## ZnNi2IrO6 (R3), at 300 K
r2SCAN+U results
median MFP of heat-carrying phonons: 52 nm
median phonon group velocity (heat-carrying modes): 3.0 km/s
median heat-carrier lifetime: 15 ps

## CdPo (F-43m), positive charge carriers (holes)
r2SCAN+SOC results
remark: The undoped crystal's own electrons and holes change the coefficient by 10 μV/K or more up to 10¹⁹ per cm³ at 300 K, up to 10¹⁹ at 600 K and up to 10²⁰ at 900 K, and the second set's often at heavier doping and lower temperature too. Those values, of which some even have their sign reversed, hang on the gap, and on giving electrons and holes the same relaxation time. r2SCAN can close a real gap. HSE06 gives these bands no gap
Seebeck coefficient S at T = 600 K and doping concentration 1e+18 cm⁻³: -40 μV/K
Seebeck coefficient S at T = 600 K and doping concentration 1e+19 cm⁻³: 38 μV/K
Seebeck coefficient S at T = 600 K and doping concentration 1e+20 cm⁻³: 140 μV/K
Seebeck coefficient S at T = 600 K and doping concentration 1e+21 cm⁻³: 47 μV/K

## CrSbS3 (Pnma)
r2SCAN+rVV10 results
mean force-constant self-term for Cr: 188 N/m
mean force-constant self-term for Sb: 122 N/m
mean force-constant self-term for S: 131 N/m

## VO2F (Pnma)
r2SCAN+rVV10 results
highest lattice vibrational frequency: 1116 cm⁻¹
highest zone-centre LO frequency: 1115 cm⁻¹
average phonon frequency ⟨ω⟩: 405 cm⁻¹
Debye temperature from the mean lattice vibrational frequency: 777 K
largest frequency gap in the phonon band structure: 184 cm⁻¹
zero-point vibrational energy: 75.4 meV/atom

## LiTiO(AsO4) (Pnma)
DFT (r2SCAN) results
vibrational contribution to the free energy at 50 K: 76 meV/atom
vibrational contribution to the free energy at 100 K: 75 meV/atom
vibrational contribution to the free energy at 200 K: 67 meV/atom
vibrational contribution to the free energy at 298 K: 52 meV/atom
vibrational contribution to the free energy at 600 K: -27 meV/atom
vibrational contribution to the free energy at 1000 K: -186 meV/atom

## Y2Ti2O5S2 (I4/mmm), at 600 K
DFT (r2SCAN) results
median heat-carrier speed in the most thermally conductive direction: 3.0 km/s
κ-weighted median phonon lifetime for transport along the most conductive direction: 2.5 ps

## CrHf3Se8 (R-3m), at 300 K
r2SCAN+rVV10 results
remark: metallic, and in good metals electrons carry most of the heat; the lattice part leaves out scattering by electrons, so may be too high
a-axis phonon thermal conductivity κph: 7.4 W m⁻¹ K⁻¹
κL,b: 7.4 W m⁻¹ K⁻¹
lattice thermal conductivity along [001]: 1.6 W m⁻¹ K⁻¹

## CdSeO3 (Pnma), at 600 K
DFT (r2SCAN) results
a-axis phonon thermal conductivity κph: 1.7 W m⁻¹ K⁻¹
κL,b: 2.1 W m⁻¹ K⁻¹
lattice thermal conductivity along [001]: 2.3 W m⁻¹ K⁻¹

## Ba2GeS3F2 (Pnma), at 300 K
DFT (r2SCAN) results
frequency ω at which the normalized cumulative κL reaches 50%: 40 cm⁻¹
frequency ω at which the normalized cumulative κL reaches 90%: 106 cm⁻¹

## orthorhombic CsAlH4, CB electrons
HSE06+SOC results
Seebeck coefficient S at T = 600 K and doping concentration 1e+18 cm⁻³: -727 μV/K
Seebeck coefficient S at T = 600 K and doping concentration 1e+19 cm⁻³: -528 μV/K
Seebeck coefficient S at T = 600 K and doping concentration 1e+20 cm⁻³: -331 μV/K
Seebeck coefficient S at T = 600 K and doping concentration 1e+21 cm⁻³: -139 μV/K

## Ag3NbTe2Se2 (Cmm2), at 600 K
r2SCAN+rVV10 results
a-axis phonon thermal conductivity κph: 0.81 W m⁻¹ K⁻¹
κL,b: 0.87 W m⁻¹ K⁻¹
lattice thermal conductivity along [001]: 0.85 W m⁻¹ K⁻¹

## BeZnSi2As4 (I-4)
DFT (r2SCAN) results
remark: signs depend on the cell's orientation
electrooptic constant r63: 1.56 pm/V
electrooptic constant r41: 1.50 pm/V
electrooptic constant r51: 0.14 pm/V
electrooptic constant r13: 0.11 pm/V